First-principles data

Task: estimate the PBEsol result for ordered MgMo₀.₇₅W₀.₂₅N₂ (Imm2) (-1% biaxial strain in the (001) plane).
Answer: volume per atom 9 Å³/atom